DFT results

When KLiBeF4 (space group P63) is calculated with DFT (r2SCAN), the Pugh's ratio B/G is 2.07, the P-wave velocity VP is 5.19 km s⁻¹, the vt is 2.82 km s⁻¹, the average speed of sound is 3.14 km s⁻¹, the characteristic Debye temperature Θ is 394 K and the minimal lattice thermal conductivity (k_min) is 1.1 W/mK.
When the 193Ir Mössbauer parameters of Ir3RuO8 (space group Immm, #71) is calculated with DFT (r2SCAN), the ⟨δ⟩ relative to Ir metal is -0.85 mm/s.
When SnSe2 (space group Ibam) is calculated with r²SCAN+rVV10 (remark: elastically unstable), the C44 is 2.0 GPa, the C55 is -1.4 GPa and the C66 is 11.7 GPa.
When AgEuP (space group P63/mmc, #194) is calculated with DFT (r2SCAN), the modulus of rigidity is 38.8 GPa, the tensile modulus is 97.3 GPa, the Poisson ratio is 0.25, the density is 7.27 g/cc, the bulk modulus (K) is 61.8 GPa and the universal elastic anisotropy index is 0.31.
We ran DFT (r2SCAN) on Ni5Cr (space group Cmmm, #65) and found that its L* is 85, its redness (a*) is 0.00, its CIELAB yellow-blue coordinate b* is 2 and its C* value in CIELAB color space is 2.
We ran r²SCAN+rVV10 on Sc2LiTe3 (space group Immm, #71) and found that its interband contribution to ε2 at 0.5 eV is 3.5, its interband contribution to ε2 at 0.75 eV is 5.1, its interband contribution to ε2 at 1 eV is 2.4, its interband contribution to ε2 at 1.25 eV is 1.7, its interband contribution to ε2 at 1.5 eV is 1.8 and its interband contribution to ε2 at 2 eV is 2.9.
We ran r²SCAN+rVV10 on ScKGeCl6 (space group P-31c, #163) and found that its E_above_hull is 28 meV per atom, its cohesion energy is 3.84 eV per atom and its density is 2.41 g/cc.
When Ca2Ir3PdGe4 (space group P-4m2) is calculated with DFT (r2SCAN), the spectral width of the hyperbolic regime is 0.00 eV and the mean imaginary part of the interband dielectric function from 800 to 2500 nm is 48.
When Zn4KAs2P (space group P4/mmm, #123) is calculated with r²SCAN shifted to the HSE06 gap, the refractive index perpendicular to the c axis at 589 nm is 3.63 and the n (E ∥ c, λ = 589 nm) is 3.56.
When VCo3 (space group Pm-3m) is calculated with DFT (r2SCAN), the L* is 85, the redness (a*) is 3, the CIELAB yellow-blue coordinate b* is 0.00 and the C* value in CIELAB color space is 3.
We ran DFT (r2SCAN) on ordered Ba0.5Sr0.5Pd (space group Pmc21, #26) and found that its interband contribution to ε2 at 3 eV is 9.8 and its interband contribution to ε2 at 5 eV is 3.9.
When KTP-type RbScAsO4F is calculated with DFT (r2SCAN), the ΔEf is -2.66 eV per atom.